Q: What does MACE-MPA-0 (machine-learned potential) give for Ti$_{3}$V$_{3}$MoCo (space group Fmm2)?
A: The polycrystalline transverse sound velocity is 1.870 km/s and the Θ$_{D}$ (elastic) is 260.4 K.

Q: What does PET-OMat-S (machine-learned potential) give for Sc$_{6}$ZnS$_{2}$ (space group P$\bar{6}$2c)?
A: The polycrystalline transverse sound velocity is 2.564 km/s and the Θ$_{D}$ (elastic) is 320.5 K.

Task: estimate the DFT (PBEsol) result for LaY$_{4}$ (space group I4/m).
Answer: polycrystalline transverse sound velocity 2.075 km/s and Θ$_{D}$ (elastic) 216.9 K

Task: estimate the DFT (PBEsol) result for Sc$_{2}$TaMn (space group Imm2).
Answer: polycrystalline transverse sound velocity 2.764 km/s and Θ$_{D}$ (elastic) 350.3 K

Q: What does PET-OMAD-S (machine-learned potential) give for NbWB$_{2}$ (space group P1) (P1 ordering, 60% unlike pairs)?
A: The polycrystalline transverse sound velocity is 3.898 km/s and the Θ$_{D}$ (elastic) is 583.7 K.

Q: What does PET-OMat-S (machine-learned potential) give for Y2Ag2MgGa2 (space group P-1) (P-1 order)?
A: The polycrystalline transverse sound velocity is 2.143 km/s and the Θ$_{D}$ (elastic) is 257.6 K.

Q: What does DFT (PBEsol) give for InSc$_{3}$N$_{4}$ (space group Imm2)?
A: The polycrystalline transverse sound velocity is 3.700 km/s and the Θ$_{D}$ (elastic) is 518.0 K.

Task: estimate the DFT (PBEsol) result for Na2ZrSO6 (space group R-3) (remark: doubtful).
Answer: polycrystalline transverse sound velocity 4.325 km/s and Θ$_{D}$ (elastic) 662.9 K

Task: estimate the DFT (PBEsol) result for ZrMn$_{6}$GaSn$_{5}$ (space group P$\bar{6}$m2) (with the lattice vectors of ZrMn$_{6}$GaPb$_{5}$).
Answer: polycrystalline transverse sound velocity 2.856 km/s and Θ$_{D}$ (elastic) 362.1 K

Task: estimate the DFT (PBEsol) result for hexagonal Mn3Sn (space group P63/mmc) (at 2 GPa).
Answer: polycrystalline transverse sound velocity 2.975 km/s and Θ$_{D}$ (elastic) 420.2 K

Q: What does r2SCAN meta-GGA give for Ga$_{2}$SbP (space group Pmc2$_{1}$)?
A: The polycrystalline transverse sound velocity is 2.947 km/s and the Θ$_{D}$ (elastic) is 336.0 K.

Task: estimate the r2SCAN meta-GGA result for CsSnH (space group P21/m).
Answer: polycrystalline transverse sound velocity 1.141 km/s and Θ$_{D}$ (elastic) 117.1 K